First-principles data

At the PBEsol level, Cd4MgS4Te [R3m] (+2.4% uniaxial strain along [0001]) shows a V/N of 26.2 Å3/atom.

According to r²SCAN, AlVLa2O6 [P4/mmm] has a V/N of 11.4 Å3/atom.

At the HSE06 level, LiKRbP [P63mc] shows a V/N of 31.3 Å3/atom.

According to PBEsol, Cs4TlAs3 [Pmm2] has a V/N of 40.0 Å3/atom.